When Nb2O5 (space group Pmmn) is calculated with G0W0 from r²SCAN, the computed Eg (G0W0) is 3.95 eV. In the lab, Nb2O5 (phase not stated) shows a band gap of 3.4 eV (approximate). When Mg2Hg8SeS9 (space group P-4) is calculated with DD-RSH-CAM with spin-orbit coupling, the computed Eg is 1.3 eV. We ran DFT (r2SCAN) on Li11AgF12 (space group #47) and found that its mass per unit volume is 3.26 g/cm^3, its energy relative to competing phases is 47 meV atom⁻¹ and its cohesion energy is 4.24 eV/atom. When Ba5Sb4Te3 (space group #139) is calculated with r²SCAN+rVV10, the mass per unit volume is 5.53 g/cm^3, the energy relative to competing phases is 196 meV atom⁻¹, the cohesion energy is 3.80 eV/atom and the D(EF) is 0.34 per eV per atom. When CoNi3Al4 (space group #229) is calculated with DFT (r2SCAN), the mean atomic volume is 12 Å³/atom. We ran r²SCAN+U on CaFeTiSb2(PO4)6 (space group R3) and found that its ΔHf is -2.4 eV/atom. We ran hybrid DFT (HSE06) on otavite (cadmium(II) carbonate) (space group #167) and found that its ΔHf is -1.4 eV/atom. When it is measured, the formation enthalpy is -750.6 kJ/mol. When HfNb11N20 (space group Pm) is calculated with DFT (r2SCAN), the ΔHf is -1.1 eV/atom.